DFT results

| Formula | System | Method | Remark | Adsorption energy, defined as E(adsorbate/surface) − E(surface) − E(free adsorbate) [eV] |
|---|---|---|---|---|
| Ta(NMe2)5 adsorbed on α-cristobalite SiO2(101) with 4.9 Si-CH3 per nm² | not dissociated, surface concentration 0.61E14 cm-2 | ωB97M-V//r2SCAN+rVV10 | not checked against measurements | -0.72 |